Simulation summary

orthorhombic samarium oxide fluoride (SmOF) (Pnma, No. 62); r2SCAN; stiffness coefficient c44 39.5 GPa; stiffness coefficient c55 55.6 GPa; stiffness coefficient c66 52.5 GPa
LaCoRu (Imma); r2SCAN; stiffness coefficient c44 41.1 GPa; stiffness coefficient c55 34.7 GPa; stiffness coefficient c66 24.7 GPa
trigonal VFeGaC (P3̄m1, No. 164); r2SCAN; stiffness coefficient c11 326 GPa; stiffness coefficient c12 93.1 GPa; stiffness coefficient c13 121 GPa; stiffness coefficient c33 321 GPa; stiffness coefficient c44 125 GPa; stiffness coefficient c14 -6.0 GPa
hexagonal Y₃AsTe₃ (P6₃/m, No. 176); r2SCAN+rVV10; stiffness coefficient c11 57.1 GPa; stiffness coefficient c12 20.1 GPa; stiffness coefficient c13 18.1 GPa; stiffness coefficient c33 87.7 GPa; stiffness coefficient c44 18.9 GPa
TaW2MnB4 (Pmm2); r2SCAN; stiffness coefficient c11 579 GPa; stiffness coefficient c12 174 GPa; stiffness coefficient c13 172 GPa; stiffness coefficient c22 500 GPa; stiffness coefficient c23 189 GPa; stiffness coefficient c33 562 GPa
MgRh2Sn2 (P4/mbm); r2SCAN; stiffness coefficient c11 179 GPa; stiffness coefficient c12 103 GPa; stiffness coefficient c13 117 GPa; stiffness coefficient c33 165 GPa; stiffness coefficient c44 60.1 GPa; stiffness coefficient c66 50.3 GPa
triclinic C₉H₁₀N₄O (P1̄, No. 2); r2SCAN+rVV10; stiffness coefficient c24 0.6 GPa; stiffness coefficient c25 -1.4 GPa; stiffness coefficient c26 -2.4 GPa; stiffness coefficient c34 2.4 GPa; stiffness coefficient c35 -12.0 GPa; stiffness coefficient c36 -4.2 GPa
SmMoO4Br (P-1); r2SCAN; stiffness coefficient c44 8.8 GPa; stiffness coefficient c55 28.4 GPa; stiffness coefficient c66 10.4 GPa; stiffness coefficient c14 3.7 GPa; stiffness coefficient c15 4.6 GPa; stiffness coefficient c16 -6.0 GPa
MnIr3Al2 (P4/mmm); r2SCAN; stiffness coefficient c11 387 GPa; stiffness coefficient c12 169 GPa; stiffness coefficient c13 166 GPa; stiffness coefficient c33 368 GPa; stiffness coefficient c44 146 GPa; stiffness coefficient c66 144 GPa
orthorhombic Ce₂Ir₃Si₅ (Ibam, No. 72); r2SCAN; stiffness coefficient c44 102 GPa; stiffness coefficient c55 76.2 GPa; stiffness coefficient c66 108 GPa
monoclinic Mg₄Pd₂Sn₅ (P2/m, No. 10); r2SCAN; stiffness coefficient c46 0.4 GPa
monoclinic Ni₆Zn₅Ga (P2/m, No. 10); r2SCAN; stiffness coefficient c11 305 GPa; stiffness coefficient c12 131 GPa; stiffness coefficient c13 79.0 GPa; stiffness coefficient c22 266 GPa; stiffness coefficient c23 119 GPa; stiffness coefficient c33 315 GPa
monoclinic Y₄AlSeS₂ (P2/m, No. 10); r2SCAN; stiffness coefficient c44 66.0 GPa; stiffness coefficient c55 61.8 GPa; stiffness coefficient c66 49.2 GPa; stiffness coefficient c15 -16.0 GPa; stiffness coefficient c25 26.6 GPa; stiffness coefficient c35 5.6 GPa
FeTe3O7Cl (P21/c); r2SCAN+U+rVV10; stiffness coefficient c46 0.5 GPa
CaMn3P2 (C2/m); r2SCAN; stiffness coefficient c46 8.8 GPa
triclinic C₁₆H₂₄Br₂O₈ (P1̄, No. 2); r2SCAN+rVV10; stiffness coefficient c24 0.7 GPa; stiffness coefficient c25 -5.5 GPa; stiffness coefficient c26 2.0 GPa; stiffness coefficient c34 -1.9 GPa; stiffness coefficient c35 2.1 GPa; stiffness coefficient c36 -4.9 GPa
Mg4Rh2In3 (C2/m); r2SCAN; stiffness coefficient c46 -12.1 GPa
orthorhombic GdAsTe (Pnma, No. 62); r2SCAN+rVV10; stiffness coefficient c44 47.4 GPa; stiffness coefficient c55 40.8 GPa; stiffness coefficient c66 71.4 GPa
cubic Cr₄SnS₈ (F4̄3m, No. 216); r2SCAN; stiffness coefficient c11 91.1 GPa; stiffness coefficient c12 45.1 GPa; stiffness coefficient c44 41.9 GPa
Cs2CrH4F10 (P21/c); r2SCAN+U; stiffness coefficient c46 0.9 GPa
monoclinic Y₂Al₃Ge₂ (C2/m, No. 12); r2SCAN; stiffness coefficient c46 0.0 GPa
RuIrTe4 (P2/m); r2SCAN; stiffness coefficient c44 47.4 GPa; stiffness coefficient c55 78.6 GPa; stiffness coefficient c66 46.9 GPa; stiffness coefficient c15 4.8 GPa; stiffness coefficient c25 -0.3 GPa; stiffness coefficient c35 -1.1 GPa
monoclinic Zr₂CoPd (C2/m, No. 12); r2SCAN; stiffness coefficient c11 240 GPa; stiffness coefficient c12 91.5 GPa; stiffness coefficient c13 107 GPa; stiffness coefficient c22 187 GPa; stiffness coefficient c23 103 GPa; stiffness coefficient c33 230 GPa
triclinic SbS₈Cl₃ (P1̄, No. 2); r2SCAN+rVV10; stiffness coefficient c24 1.7 GPa; stiffness coefficient c25 0.8 GPa; stiffness coefficient c26 -2.0 GPa; stiffness coefficient c34 0.5 GPa; stiffness coefficient c35 -1.4 GPa; stiffness coefficient c36 0.0 GPa
orthorhombic Ni₅RhZn₆ (Cmmm, No. 65); r2SCAN; stiffness coefficient c11 291 GPa; stiffness coefficient c12 64.9 GPa; stiffness coefficient c13 172 GPa; stiffness coefficient c22 292 GPa; stiffness coefficient c23 170 GPa; stiffness coefficient c33 174 GPa
orthorhombic Rb₂Se₅ (P2₁2₁2₁, No. 19); r2SCAN+rVV10; stiffness coefficient c44 6.6 GPa; stiffness coefficient c55 8.0 GPa; stiffness coefficient c66 8.1 GPa
trigonal Pb₃Zr₂TiO₉ (P3m1, No. 156); r2SCAN; stiffness coefficient c11 232 GPa; stiffness coefficient c12 113 GPa; stiffness coefficient c13 72.2 GPa; stiffness coefficient c33 197 GPa; stiffness coefficient c44 18.1 GPa; stiffness coefficient c14 14.5 GPa
monoclinic W₃Al₂Si₄ (C2, No. 5); r2SCAN; stiffness coefficient c46 -5.1 GPa
monoclinic Mn₂Zr₃Se₈ (C2/m, No. 12); r2SCAN+rVV10; stiffness coefficient c11 72.5 GPa; stiffness coefficient c12 25.2 GPa; stiffness coefficient c13 23.8 GPa; stiffness coefficient c22 93.2 GPa; stiffness coefficient c23 25.4 GPa; stiffness coefficient c33 79.9 GPa
orthorhombic ScFeAl (Amm2, No. 38); r2SCAN; stiffness coefficient c11 205 GPa; stiffness coefficient c12 44.3 GPa; stiffness coefficient c13 49.9 GPa; stiffness coefficient c22 218 GPa; stiffness coefficient c23 50.7 GPa; stiffness coefficient c33 212 GPa
TiOS (P21/m); r2SCAN+rVV10 (remark: elastically unstable); stiffness coefficient c46 0.1 GPa
SrPd4AlSn2 (R-3m); r2SCAN; stiffness coefficient c11 158 GPa; stiffness coefficient c12 95.8 GPa; stiffness coefficient c13 50.5 GPa; stiffness coefficient c33 80.3 GPa; stiffness coefficient c44 25.7 GPa; stiffness coefficient c14 -0.9 GPa